formula; method; relative contribution of phonon coherences to the lattice thermal conductivity at 300 K (BTE, r2SCAN+U) [%]; mean phonon Γ/ω at 300 K (r2SCAN+U BTE) [%]
zircon gadolinium orthovanadate; Boltzmann equation in r2SCAN+U; 4.41; 1.96